Cd2B2O5 (space group P-1), interstitial B, in the growth that favours it most by r²SCAN with HSE06 band edges (remark: further charges may be stable) => formation energy E_f of the defect with charge +3 for a Fermi level at the top of the valence band -4.64 eV, formation energy E_f of the defect with charge +1 for a Fermi level at the top of the valence band 1.63 eV
cubic In4As3P (space group P-43m, No. 215), In-site Ni (NiIn) by r²SCAN+rVV10 with HSE06 band edges (remark: further charges may be stable) => E_ZPL (hole capture, initial charge -1) 0.34 eV, Franck-Condon shift d_FC for capture of a hole by a center of charge -1 0.12 eV, average phonon energy for hole capture in charge state -1 21 meV, lower bound on the electron–phonon coupling strength (Huang–Rhys S) for hole capture at defect charge -1 5.4, classical NMP hole-capture barrier (initial charge state -1) 0.11 eV, emission peak energy for radiative hole capture in charge state -1 0.22 eV
α-cristobalite silicon(IV) oxide by DFT (r2SCAN) => orientation-averaged linear CTE (200 K) 7.3 10⁻⁶/K, orientation-averaged linear CTE (300 K) 10.1 10⁻⁶/K, orientation-averaged linear CTE (400 K) 11.6 10⁻⁶/K, orientation-averaged linear CTE (500 K) 12.5 10⁻⁶/K, orientation-averaged linear CTE (700 K) 13.3 10⁻⁶/K; vs measured: linear thermal expansion coefficient 12.5 10⁻⁶/K (α-cristobalite, 293 to 373 K)
orthorhombic Ba4FeRuO8 (space group Cmmm, No. 65) by r²SCAN + spin-orbit coupling => μ_orb of Fe (spins ∥ [0.16 1 0]) 0.021 μB, μ_orb of Ru (spins ∥ [0.16 1 0]) -0.006 μB, orbital contribution to the Fe magnetic moment with spins oriented along the c axis 0.020 μB, orbital contribution to the Ru magnetic moment with spins oriented along the c axis -0.009 μB
orthorhombic Sr3CaGa2 (space group Immm, No. 71) by DFT (r2SCAN) => principal EFG component V_zz at the Ca site 3.49 ×10²¹ V/m², (V_xx − V_yy)/V_zz at the Ca site 0.47, modulus of the calcium nuclear quadrupole coupling e²Qq/h 3.45 MHz, position of the highest-frequency peak in the calcium NQR spectrum 0.722 MHz, (V_xx − V_yy)/V_zz at the Ga site 0.50
tetragonal YAu2Ga2 (space group I4/mmm, No. 139) by DFT (r2SCAN) => principal EFG component V_zz at the Y site -0.28 ×10²¹ V/m², principal EFG component V_zz at the Au site -4.91 ×10²¹ V/m², (V_xx − V_yy)/V_zz at the Au site 0.00, modulus of the gold nuclear quadrupole coupling e²Qq/h 65.0 MHz, position of the highest-frequency peak in the gold NQR spectrum 32.5 MHz
orthorhombic Rb2MoO2F4 (space group Ama2, No. 40), native F interstitial (F_i), in the growth limit that most favours this defect by r²SCAN with HSE06 band edges => formation energy E_f of the defect with charge +1 for a Fermi level at the top of the valence band 0.84 eV
triclinic AgNi(SO4)2 (space group P-1, No. 2), at a temperature of 300 K by r²SCAN+U => percent of heat-carrying phonon scattering due to four-phonon processes 19, coherence contribution to lattice thermal conductivity in percent 30